formula  symmetry  system  functional  median free path (heat carriers) [nm]  median speed (heat carriers) [km/s]  median lifetime (heat carriers) [ps]
γ-boron  -  at 600 K  r2SCAN  46  8.9  4.3
MoO2  R3m  at 600 K  r2SCAN+U+rVV10  53  4.9  8.9